Calculated properties

Crystal	Space group	Theory	Remark	Calculated bandgap [eV]
Na$_{4}$Al$_{3}$Ge$_{3}$O$_{13}$H sodalite	R3c	HSE	-	5.3
MoHg6As7P7	R3	HSE	-	0.4
GaIn$_{2}$N$_{3}$	Cc	DD-RSH-CAM with spin-orbit coupling	-	1.1
Al$_{9}$Ir$_{3}$Sc$_{2}$	Cmcm	r²SCAN	-	0.0
Ni12In6TaTe12	P-1	HSE	-	0.0
GeB4O7	Pmn21	HSE	-	6.4
Co$_{2}$DyCaSi$_{2}$	P4/nmm	r²SCAN	4f levels left out	0.0
PtSi$_{2}$	Fm-3m	r²SCAN	-	0.0
PtSrO$_{3}$	Pnma	HSE	-	3.6
Zr5TiMo12O47Se	Cm	HSE	-	2.6
YSc2Rh	Pnma	r²SCAN	-	0.0
In$_{4}$Se$_{3}$S$_{3}$	I4$_{1}$md	r²SCAN	-	1.1
Rb$_{4}$HfO$_{6}$	P2$_{1}$2$_{1}$2	HSEsol	-	4.5
BeAl2SnAs4	Pmn21	HSE	-	1.3
La$_{7}$BaAs$_{6}$S$_{2}$	Pmmm	r2SCAN+rVV10	-	0.0
Li2Zn3Sn2S8	P-4	HSE	-	2.8
half-Heusler NiMgSb	F-43m	HSEsol	-	0.0
hafnium zirconate	P-4m2	HSE	-	6.0
lithium metaantimonate	Pnna	HSE	-	4.3
rubidium sesquioxide	P1	r2SCAN+rVV10	-	0.0
Ba3SrHf4O12	I4/mmm	HSE	-	5.2
Pa$_{2}$Ra$_{2}$O$_{7}$	Cmcm	r²SCAN	-	2.8
PtSr$_{4}$O$_{6}$	R-3c	GGA-PBEsol	-	2.2
GaCd$_{2}$CuTe$_{4}$	I-42m	HSE06+D3	-	1.5